CsMg$_{4}$P$_{2}$As (space group P4/mmm, No. 123), Ge substituting for As, 1/4 substitution | r2SCAN | total spin moment per cell 0.999 μB | largest atomic spin magnetic moment 0.167 μB